Calculated properties

Crystal & Space group & System & Method & Remark & Result & observed \\
\hline
Ta3W2MoN4 & Amm2 & - & r2SCAN & - & shear modulus μ 185 GPa; tensile modulus 470 GPa & - \\
Cs$_{2}$RbHf$_{3}$Ge$_{3}$SbO$_{16}$ & #36 & - & r²SCANh & - & net spin moment 0.00 μB per atom & - \\
AlMoO3 & R3c & temperature: 300, grain: 20 & Boltzmann equation in PET-OMat, on a structure that the potential relaxed and DFT didn't & - & off-diagonal fraction κ$_{OD}$/κ$_{L}$ at 300 K (phonon Boltzmann transport, MLFF) 2.91 %; fractional four-phonon scattering rate Γ$_{4}$/Γ$_{tot}$ of heat-carrying phonons at 300 K from the Boltzmann transport equation (BTE) using an ML interatomic potential 5.3 %; mean free path above which phonons carry half of the heat at 300 K (Boltzmann transport, machine-learned potential) 50.8 nm; BTE-calculated a-axis lattice thermal conductivity κ$_{L}$ at T = 300 K using a machine learning potential (MLP) 12.08 W/(m K); MLIP-BTE κ$_{l}$ ∥ b at 300 K 12.08 W/(m K); c-axis lattice thermal conductivity at 300 K from the Boltzmann transport equation with a machine-learned potential 12.62 W/(m K) & - \\
Cu6Zn6Al & I4/mmm & (110) surface & r2SCAN & - & surface energy γ 1.30 J/m² & - \\
GaSi$_{4}$As & #186 & (10$\bar{1}$1) surface & r²SCAN+rVV10 & may be polar & surface energy γ 1.40 J/m² & - \\
NaW$_{2}$N$_{3}$ & #166 & - & r2SCAN & - & volume 10.5 A^3/atom & - \\
ScOF (scandium oxide fluoride) & #31 & - & r2SCAN & - & ρ$_{calc}$ 3.97 g/cm^3; E$_{compound}$ − E$_{competing}$ phases 32 meV per atom; E$_{coh}$ 6.63 eV per atom & - \\
LiNbO$_{3}$ (lithium metaniobate) & #146 & - & HSE06 & - & total (electronic + ionic) dielectric constant 61.9 & LiNbO3 (R3c): static permittivity 28 (single crystal, along polar axis) \\
TiTaO$_{3}$N & #4 & - & r²SCANh & without LO-TO splitting & ω$_{max}$(Γ) 852 1/cm & - \\
ZrSi$_{2}$O$_{6}$ & #15 & - & r2SCAN & - & electronic dielectric constant 2.99; lowest optical phonon frequency at Γ 96 1/cm; highest optical phonon frequency for q → 0 including the nonanalytic term 1186 1/cm & - \\
Sc$_{4}$NiB$_{6}$ & #65 & - & r2SCAN & - & computed energy gap 0.00 eV & - \\
Sc3ZnN & Pm-3m & - & r2SCAN & - & net spin moment 0.00 μB per atom & - \\
Nd3ON2 & P-3m1 & (0001) surface & r2SCAN & - & surface energy γ 1.02 J/m² & - \\
Ti$_{2}$N$_{2}$F & #139 & - & r2SCAN & - & net spin moment 0.00 μB per atom & - \\
CaPt$_{2}$Be$_{2}$ & #139 & - & r2SCAN & - & ρ$_{calc}$ 9.56 g/cm^3; E$_{coh}$ 5.00 eV per atom; total density of states (TDOS) at E$_{F}$ 0.155 per eV per atom & - \\
Li2MgGa & R-3m & (01-15) surface & r2SCAN & - & work function φ 3.30 eV & - \\